- gaseous CH2Ph, name: benzyl radical: binary-encounter-Bethe (BEB) theory on G0W0 levels//ωB97X-D3(BJ) (remark: not checked against measurements) total cross section for ionization by electron impact at 50 eV 16.2 Å², total cross section for ionization by electron impact at 70 eV 17.0 Å², total cross section for ionization by electron impact at 100 eV 16.4 Å², total cross section for ionization by electron impact at 200 eV 12.8 Å², total cross section for ionization by electron impact at 500 eV 7.46 Å², total cross section for ionization by electron impact at 1000 eV 4.51 Å²
- H at the coincidence interface of Cu(111) with Mo(110), one solute atom per 1.11 nm², matched at 10:8 surface cells, rotated by 5.3°, Mo strained by 0.3% and -1.7%: RPBE (remark: the same calculation in r2SCAN missed its lab check; an idealized interface, with no sites tried inside the Mo; the conductor would break within itself first) Rice-Wang ΔW$_{sep}$ per solute, solute retained on the cleaved Mo surface (< 0 embrittling) -0.70 eV
- amorphous gallium zinc oxide with an atomic Ga:Zn ratio of 1:5, O atom (bonded to 2 Ga and 1 Zn at 1.84 to 2.08 Å), quenched, defect-free, sample ID 4: r²SCAN (remark: such values missed their lab check; a learned potential made the glass) ¹⁷O C_Q -3.52 MHz, quadrupolar asymmetry parameter η$_{Q}$ 0.59
- elementary step CH$_{3}$CH$_{2}$I* → CH$_{3}$CHI* + H* on CH$_{2}$CHCH$_{2}$-covered Rh(111) with 3.0 preadsorbed CH$_{2}$CHCH$_{2}$ per nm², 1.01 nm² of surface per periodic cell: harmonic transition-state theory on rev-vdW-DF2 (remark: this method missed its lab check on clean surfaces' barriers; the layer rearranges into a higher form than its reference, and a lower one may exist; an adsorbed state may be short-lived; the barrier may be too high, as the path starts above the reactants' lowest state) 300 °C reverse rate constant per site at unit coverages, log10(k/s⁻¹) 7.6
- rocksalt Al$_{0.75}$Sc$_{0.25}$N co-doped with 8.33% Be on the cation sublattice and 8.33% O on the anion sublattice, stress-free, Al$_{32}$Sc$_{12}$Be$_{4}$N$_{44}$O$_{4}$ SQS supercell, one configuration: LDA (remark: the same calculation in r2SCAN+rVV10 missed its lab check) ΔE relative to wurtzite 64.1 meV per formula unit
- rutile stannic oxide, Sn-site Ir, spin magnetic moments of 2 and 1 μB in charge states +1 and 0, respectively: DD-r2SCAN + one-dimensional multiphonon theory with HSE06 coupling (remark: other routes probably dominate; depends on where the coupling is taken; such values missed their lab check badly, and real capture can be far faster) direct multiphonon hole capture cross-section at 300 K, charge state 0 1e-24 cm²
- chlorine interstitial (Cl_i) in amorphous InGaZnO$_{4}$, charge -1, as a chloride ion, with Cl bonded to In at 2.58 Å: r²SCAN (remark: a learned potential made the glass) ω$_{max}$ of the defect (harmonic, host fixed) 225 1/cm
- bilayer of MoSiGeN4 (N-Si-N-Mo-N-Ge-N from the bottom) in AbBcBbA BaAcAaB stacking, stacking written from the bottom layer up, anion sites capitalized: HSE06-D3(BJ) on r2SCAN+rVV10 geometries (remark: not checked against measurements) ΔV (top vacuum − bottom vacuum) -1134.4 mV
- tetragonal ZrO$_{2}$:Ba,W (P42/nmc, 3.12% Ba and 3.12% W relative to all cations), stress-free, Zr$_{30}$BaWO$_{64}$ SQS supercell, one configuration: r2SCAN+rVV10 (remark: not checked against measurements) min(a$_{pc}$, b$_{pc}$, c$_{pc}$) 5.107 Å, median of the three pseudocubic lattice parameters 5.116 Å, length of the longest pseudocubic cell edge 5.256 Å
- (101) face of α-cristobalite (SiO$_{2}$) bearing 4.9 single silanols (≡Si–OH) per square nanometre, reaction O-W(NtBu)2(NMe2)* → O-WH(NtBu)2* + MeN=CH2 (β-hydride elimination; following O-H* + W(NtBu)2(NMe2)2 → O-W(NtBu)2(NMe2)* + HNMe2; the grafted W is bonded to one O of the surface), calculated in a cell of 1.63 square nanometers: r2SCAN+rVV10 (remark: charges from the smooth valence density) transition-state Bader charge of the reacting tungsten atom 2.42 e, transition-state Bader charge of the reacting carbon atom 0.64 e, transition-state Bader charge of the reacting nitrogen atom -1.34 e, transition-state Bader charge of the reacting hydrogen atom -0.39 e
- CHCHCHC* on Al/Ru-terminated RuAl(110): rev-vdW-DF2 Bader charge on the adsorbate (net) -1.30 e, ΔΦ upon adsorption (1 adsorbate per 1.01 nm²) -0.33 eV, maximum harmonic vibrational wavenumber of the adsorbate 3048 1/cm
- organosilicate glass (SiCOH) with CH3/Si = 1/3 (Si$_{30}$C$_{10}$O$_{55}$H$_{30}$ model), reaction Si-CH3 + H2S → Si-SH + CH4 of one molecule with one Si-CH3 bond, for one 1.84 Å Si–C bond selected for low transition-state energy, attacked Si coordinated by 3 O and 1 C, leaving C by 3 H and 1 Si, at 109°, 111° and 112° to the breaking bond: r2SCAN+rVV10 (remark: this method missed its lab check on reaction energies; the glass is a bond-switching model) ΔE$_{rxn}$ (vs. free molecule + empty glass, by-product removed to the gas phase, negative = favourable) -0.62 eV
- germanium (space group Fd-3m) with a substitutional vanadium concentration of 1.4×10²¹ atoms/cm³ (3.12 at.%), non-SOC calculation, ordered array of neutral impurities, host at its undoped r2SCAN lattice constants, conduction band edge defined at L: TASK on r2SCAN geometries (remark: not checked against measurements) spin magnetic moment per dopant atom 2.35 μ_B, on-site magnetic moment of vanadium 2.41 μ_B, spin moment on the atoms adjacent to V -0.23 μ_B
- aqueous cleavage of the Ge-Si bond of GeH2-Si on an edge of a ten-atom cage cut from silicon and capped with H, as on a (100) face, with Si elsewhere (a cluster model of SiGe) by water, +3 explicit H2O, pure H2O, direct, no adduct: ωB97M-V/SMD//B3LYP-D4 (remark: this method missed its lab check; the change with temperature is unreliable; rough, as its top isn't a saddle; ωB97M-V's barriers for Ge and SiGe are far above those from measured etch rates) Δ‡G at 80 °C (greatest increase from the reactants or any preceding local minimum) 181.3 kJ mol⁻¹, log10 of the pseudo-first-order Eyring rate constant per bond in s⁻¹ at 80 °C in pure water -14.0, Δ‡G at 160 °C (greatest increase from the reactants or any preceding local minimum) 194.0 kJ mol⁻¹, log10 of the pseudo-first-order Eyring rate constant per bond in s⁻¹ at 160 °C in pure water -10.4
- freestanding 2H-WSe$_{2}$ (monolayer, 4% biaxial tensile strain) with one adsorbed Au atom: r2SCAN+rVV10 (remark: not checked against measurements) neutral defect formation energy referenced to fcc Au 2.84 eV
- reaction of HF with HfF$_{3}$–OHf(OH)$_{3}$ (model compound for HfO$_{2}$) that cleaves the Hf–O linkage in aqueous solution, explicit solvation by 3 further H2O, 1 mol dm⁻³ etchant, mechanism in which the metal first coordinates the new ligand: PBE0-D3(BJ)/SMD//B3LYP-D4 (remark: this method missed its lab check; the change with temperature is unreliable; the metal has fewer neighbors than in many solids, so may react far more easily than its film; the metal may hold too few waters; ωB97M-V's barriers on metals are below measured ones; forms with a further bridge, which can be much lower, were left out) log10 of the Eyring rate constant per bond (s⁻¹) at 80 °C and 1 M etchant 4.2